Calculated properties

formula  symmetry  system  method  remark  result
Ru(0001) with 4.0 F per nm² on its terrace  -  etch step *RuOF2 + *F → RuOF3(g) (the Ru is an adatom, and takes F from the terrace), 1.01 nm² cell  r2SCAN+rVV10  not checked against measurements; other bonds change too  energy of reaction to the adsorbed products, desorption energy not included 0.10 eV
gas-phase dissociative electron attachment e⁻ + BHEt → BH + C2H5⁻  -  -  B2GP-PLYP-D3(BJ)//ωB97X-D3(BJ)  not checked against measurements  thermochemical threshold E$_{th}$(0 K) 3.83 eV
aluminum–cadmium neutral-atom pair in isolation  -  lowest electronic state found, relative to the separated-atom limit  scalar-relativistic Hartree-Fock  not checked against measurements  V(r = 1.1 Å) 68.10 eV; V(r = 1.2 Å) 44.57 eV; V(r = 1.3 Å) 30.01 eV; V(r = 1.4 Å) 20.72 eV; V(r = 1.5 Å) 14.61 eV; V(r = 1.6 Å) 10.47 eV
Si(111) with singly terminated top-layer atoms (5.2 per nm² carrying F instead of H, any others keeping H)  -  recoil ejection of F from the surface, T = 0 K, cell area A = 1.15 nm², outward recoil ⊥ surface, outermost F bound to 1 surface Si  r2SCAN  this method missed its lab check on differences between elements' cohesive energies  neutral F removal energy at frozen geometry 5.76 eV
N_O at the 180° domain wall on (100) in polar orthorhombic Hf$_{0.5}$Zr$_{0.5}$O$_2$ (space group Pca2_1)  -  with the tetragonal pattern reversed and the polar layers in register, cations ordered in planes that alternate along c, charge -1, defect at (0.25, 0.25, 0.25) of the non-polar parent's cell, 4-fold O site, one defect per 51 Å² of wall  r2SCAN+rVV10  -  minimum N bond length at the lowest-energy domain-wall site 2.08 Å; QTAIM (Bader) net charge of N at its lowest-energy position at the domain wall -1.70 e; distance from N to its nearest bonded neighbour in the preferred domain 2.08 Å; N Bader charge in the more stable domain -1.70 e
a-InGaZnO$_4$ (cooling rate 3 K/ps)  -  Ga atom (neighbours O at 1.81, 1.91 and 1.96 Å; nearest metal Zn at 3.05 Å; 1.8 Å from the defect) with the most spin in its sphere at an O vacancy (charge +1; the missing O was bonded to 2 Ga and 1 Zn; nearest metals Ga at 1.8 Å, Zn at 2.0 Å, Ga at 2.6 Å, Ga at 3.0 Å and Zn at 3.5 Å)  LAK on r2SCAN geometries  not checked against measurements; a learned potential made the glass; the isotropic part lacks core polarization; this form is never the stable one in HSE06  ⁶⁹Ga isotropic hyperfine coupling constant 2774 MHz; principal ⁶⁹Ga hyperfine coupling constant of smallest magnitude 2697 MHz; intermediate-magnitude ⁶⁹Ga A-tensor principal component 2697 MHz; ⁶⁹Ga HFC tensor principal value of greatest magnitude 2927 MHz
NbAl3  I4/mmm  cleavage on the (100) plane, D022 structure, cut between atomic planes 1.92 Å apart, with Nb and Al outermost on both sides  r2SCAN  -  unrelaxed separation energy at an opening displacement of 1.05 Å 2.609 J m-2; unrelaxed separation energy at an opening displacement of 1.4 Å 3.373 J m-2; unrelaxed separation energy at an opening displacement of 1.9 Å 3.959 J m-2; unrelaxed separation energy at an opening displacement of 2.6 Å 4.234 J m-2; unrelaxed separation energy at an opening displacement of 3.6 Å 4.380 J m-2; ideal work of separation (rigid, fully separated) 4.440 J m-2
gas-phase reaction InCl2(OMe) → InCl2 + OMe  -  -  ωB97M(2)//PBE0-D3(BJ)  not checked against measurements  ΔH$_{diss}$(298 K) of the bond 286.7 kJ mol⁻¹
a-In–Ga–Zn–O with cation ratio In:Ga:Zn = 4:2:3  -  O atom (neighbours Ga at 1.82 Å (which has 4 O), Ga at 1.85 Å (4 O), In at 2.07 Å (5 O); 2.33 Å from the defect) at an O vacancy (charge +2; the missing O was bonded to 2 In, 1 Ga and 1 Zn; nearest metals Ga at 2.0 Å, In at 2.1 Å, In at 2.5 Å, Zn at 2.6 Å and Zn at 3.2 Å)  r2SCAN  not checked against measurements; a learned potential made the glass; without the cell's charged background, about 0.2 eV higher per unit of positive charge; with the core hole its sign may differ  initial-state O 1s core-level binding energy shift relative to the O average in the defect-free film 0.22 eV; change in the atom's initial-state O 1s binding energy on introducing the defect 0.62 eV
Br in place of one Mo atom 4.4 Å below the Mo(110) surface  -  -  rev-vdW-DF2  this method missed its lab check on pure metals  ΔE for host + HBr(g) → host with Br replacing one Mo + ½ H$_2$(g) + Mo(s) 3.32 eV
fluorine substituting for oxygen in amorphous indium gallium oxide with In:Ga = 1:5  -  site: O, original bonds: O–Ga 1.87 Å, O–Ga 1.91 Å, O–Ga 1.92 Å  DD-PBE0  a learned potential made the glass; not checked against measurements; one site in one model; includes a lasting rearrangement of the glass  O vacancy filling energy relative to ½F$_2$ (q = 0 empty, q = +1 filled, E$_F$ at the CBM, negative if exothermic) -3.95 eV; O vacancy filling energy relative to ½F$_2$ (q = +2 empty, q = +1 filled, E$_F$ at the CBM, negative if exothermic) -4.59 eV
Pca2₁ HfO$_2$ with an uncompensated oxygen-vacancy concentration of 1.56% of the O sublattice  -  single-domain (001)-oriented film, 0% biaxial strain, Hf$_{32}$O$_{63}$ supercell, axis 1 along the long axis, axis 3 along the polarization referenced to fluorite  r2SCAN+rVV10  -  piezoelectric tensor component e33 at fixed internal coordinates 0.63 C/m²; e33, ionic part -2.14 C/m²; clamped-ion elastic modulus C33 447 GPa
SiH$_4$/Si$_{0.5}$Ge$_{0.5}$(100) adsorption system, clean p(2×2) substrate with buckled dimers  -  coverage 0.82 × 10¹⁴ cm⁻², molecular state  r2SCAN+rVV10  one random arrangement of the alloy  E$_{def}$(surface) 0.08 eV; E$_{def}$(adsorbate) 0.10 eV; interaction energy of the deformed adsorbate and surface -0.62 eV; nonlocal correlation contribution to the adsorption energy (dispersion) -0.19 eV; ΔE$_{ZPE}$ on adsorption 0.03 eV; largest harmonic wavenumber of the adsorbed species 2285 1/cm
sinoite (disilicon dinitride oxide)  -  C-C pair (C$_{\mathrm{N}}$–C$_{\mathrm{N}}$), charge +1, spin 1/2, about C1 symmetry, nucleus: Si with 1 O at 1.59 Å, 1 N at 1.70 Å and 2 C at 1.82 to 1.84 Å, 1.82 Å from the atom with the most spin  PBEsol on HSE06 geometries  this charge is never the stable one; the isotropic part lacks core polarization  ²⁹Si Fermi contact term 9.57 MHz; anisotropic HF interaction constant b for ²⁹Si (defined by A∥ = a + 2b) -1.43 MHz
splitting of a free LaCl$_3$(OH$_2$) molecule into neutral LaCl$_2$(OH$_2$) and Cl fragments  -  -  CCSD(T)//ωB97X-D3(BJ)  not checked against measurements  D_0 5.47 eV
H$_2$S on the bare surface of amorphous HfO$_2$  -  coverage 0.84 per nm², reacted: split into SH (on Hf) and H (on O), 1 S-H bond opened  r2SCAN+rVV10  not checked against measurements; one small patch, and a learned potential made the glass; other products may be lower  adsorption energy with surface reaction, referenced to the gas-phase molecule (exothermic negative) -2.12 eV
gas-phase dissociative ionization e⁻ + ZrMeCl → ZrMe + Cl⁺ + 2 e⁻  -  -  r2SCAN-D4//ωB97X-D3(BJ)  not checked against measurements; a ground state's spin is unsure  thermochemical threshold E$_{th}$(0 K) 18.36 eV
Ba$_2$BiSb$_2$  Immm  structure optimized with r2SCAN, axes chosen so that c > b > a  r2SCAN + Boltzmann transport with a constant mean free path  this method missed its lab check; without dispersion, so weakly bound layers or chains may lie too far apart; so anisotropic that a polycrystal's value can lie far from the mean  295 K Hall concentration (unsigned, from the mean Hall coefficient) 0.452 ×10²² cm⁻³; carrier Hall mobility normalised to a mean free path of 1 nm at 295 K 5.02 cm2/V·s
α-cristobalite SiO$_2$(101) surface with a single-silanol density of 4.9 nm⁻²  -  reaction O-SiMe3* + HfCl4 → O-HfCl3* + SiMe3Cl (inhibitor's displacement; following O-H* + SiMe3(NMe2) → O-SiMe3* + HNMe2; the grafted Si is bonded to one O of the surface), 1.63 nm² supercell  rev-vdW-DF2//r2SCAN+rVV10  not checked against measurements  activation barrier from the adsorbed state 1.92 eV; transition-state energy relative to the separated reactants 1.04 eV; reverse activation barrier measured from the adsorbed final state 1.51 eV; effective energy barrier including the desorption step (largest climb from any state to any later state) 1.92 eV
CH$_3$C(CH$_2$)(CH$_3$)N(a) → CH$_3$C(CH$_2$)CH$_3$(a) + N(a) step on an ε-TaN(10-11) slab terminated by N  -  -  harmonic transition-state theory on optB88-vdW//rev-vdW-DF2  the same calculation in rev-vdW-DF2 missed its lab check on barriers  log10 k$_{fwd}$ (s⁻¹) at 200 °C 6.7; log10 k$_{fwd}$ (s⁻¹) at 300 °C 7.9; log10 k$_{fwd}$ (s⁻¹) at 400 °C 8.7; lg(k$_{rev}$/s⁻¹) at 300 °C, site-normalised, unit coverages 4.2
(-111) face of bare monoclinic ZrO$_2$  -  ordered monolayer of the sulfonic acid C18H38O3S (R-SO3H → RSO3* + H*, R = octadecyl, H* on a surface anion), coverage 2.25 molecules nm⁻², 1 per surface cell  optB88-vdW on rev-vdW-DF2 geometries  this kind of calculation missed its lab check; such changes were mostly too negative  surface-dipole contribution to the work function change on coating (vacuum-level step, no band bending) -1.05 eV
the reaction SiHCl2* → SiCl2* + H* on Si-terminated C54-TiSi2(111)  -  -  rev-vdW-DF2  not checked against measurements  reaction energy relative to isolated adsorbed species, without coadsorbate interactions -0.12 eV
interstitial H in amorphous In-Zn oxide (In:Zn = 1:2)  -  -  HSE06  a learned potential made the glass; probably too shallow; leaves out levels buried in the valence band; some of its traps are shallow in r2SCAN, and may ionise in a larger cell  site-to-site spread (SD) of the occupied H Kohn-Sham eigenvalue, charge state -1 0.26 eV
a-In–Ga–Zn–O with cation ratio In:Ga:Zn = 2:1:1  -  O atom (bonded to 2 Ga and 2 Zn; 2.62 Å from the defect) at an O vacancy holding one H (charge +1; as H on metal; the missing O was bonded to 2 Ga and 1 Zn; nearest metals Ga at 1.9 Å, Zn at 1.9 Å, Ga at 2.4 Å, Ga at 2.4 Å and Ga at 3.4 Å)  HSE06 on r2SCAN geometries  such values missed their lab check; a learned potential made the glass; the sign means little, as η is near 1  nuclear quadrupole coupling constant C_Q of ¹⁷O 2.63 MHz
bare cobalt(0001)  -  MoCl5 adsorbed on a full inhibitor layer of (dimethylamino)trimethylsilane (bound by SiMe3(NMe2) → SiC5H14N* + ½ H2; 2.0 per nm²), A = 1.47 nm², P = 10 Pa  transition-state theory on optB88-vdW//r2SCAN+rVV10  not checked against measurements; the inhibitors move aside, over an unknown barrier; with estimated vibrations  log₁₀ of the equilibrium fractional surface coverage of the undissociated molecule at 400 °C, reactions excluded 0.0
layer of I adatoms on the Si-terminated TiSi(210) surface (b < c < a setting)  -  supercell area of 0.97 nm²  rev-vdW-DF2  not checked against measurements; lies above a mixture of thinner and denser layers in rev-vdW-DF2  adsorbate formation energy averaged over the layer, 2.1 nm⁻², with the chemical potential set by I2(g) -1.61 eV
amorphous SiOCN with 11% H (modelled as Si40O40N18C10H14)  -  reaction Si-O + HF → Si-F + H-O of one molecule with one Si-O bond, at one 1.66 Å bond picked as typical, with the attacked Si bonded to 2 O, 1 N and 1 C, and the leaving O to 2 Si at an angle of 120° to the bond  transition-state theory on r2SCAN+rVV10  not checked against measurements; the glass is a bond-switching model; the attacked bond doesn't fully break; no tunnelling or back reaction  log10(A/s⁻¹) at 25 °C (ZPE term included in A) 13.6; log₁₀ k (k in s⁻¹, from the reactant complex, 400 °C) -0.2; log₁₀ of the pseudo-first-order rate constant per bond in s⁻¹, in equilibrium with gas at 1 bar and 400 °C -3.5; log10(A/s⁻¹) at 400 °C (ZPE term included in A) 12.8; log₁₀ k (k in s⁻¹, from the reactant complex, 900 °C) 5.1; log₁₀ of the pseudo-first-order rate constant per bond in s⁻¹, in equilibrium with gas at 1 bar and 900 °C 0.4
a Si dangling bond (backed by two Si and one O) near the interface of HfSiO4 on Si(001)  -  0.6 Å into the Si from interface 2, the lower (001) face of Si against HfSiO4, total charge 0, reaction: Si• + H2 → Si-H + H  HSE06  one path at one site in one model; the released atom ends up bonded, not free; this method missed its lab check  ΔE‡ (forward) 0.79 eV; E$_{TS}$ − E$_{FS}$ 1.18 eV; total-energy change from initial to final state -0.39 eV
the reaction RuF5* + Al* → RuF4* + AlF* on Al-terminated RuAl(100)  -  -  r2SCAN+rVV10//rev-vdW-DF2  this method puts whole depositions too far uphill  reaction energy relative to isolated adsorbed species, without coadsorbate interactions -1.92 eV
alpha-gallium mononitride  -  Mo-on-Ga substitution (Mo$_{\mathrm{Ga}}$), charge state +1, 2 unpaired electrons, free-carrier scattering neglected, directionally averaged  r2SCAN + T-matrix and Boltzmann transport  this method missed its lab check on dopants that give free carriers; the defect's scattering is probably a little low; leaves out scattering by the defect's spin or reorientation  concentration of defects at which the phonon thermal conductivity at 300 K falls by 10% 1.1e+19 cm⁻³; concentration of defects at which the phonon thermal conductivity at 300 K falls by 50% 1.7e+20 cm⁻³
gas-phase reaction Rh(MeCp)(cod) + H2 → RhH(cod) + MeCpH  -  cod: 1,5-cyclooctadiene  transition-state theory on ωB97M-V//PBE0-D3(BJ)  not checked against measurements; the saddle lies below the separated products; oxidative addition wasn't searched  log10 of the pseudo-first-order rate coefficient (s⁻¹) at 200 °C under 100 Pa of the co-reactant -14.0; log10 of the pseudo-first-order rate coefficient (s⁻¹) at 300 °C under 100 Pa of the co-reactant -10.9; log10 of the pseudo-first-order rate coefficient (s⁻¹) at 400 °C under 100 Pa of the co-reactant -8.7
atomic H on the Pt(111) surface  -  2.1 H atoms/nm², most stable site  r2SCAN+rVV10 on rescaled rev-vdW-DF2 geometries  the same calculation in rev-vdW-DF2 missed its lab check on pure metals  chemisorption energy of hydrogen (reference: 0.5 H$_2$ gas, exothermic negative) -0.61 eV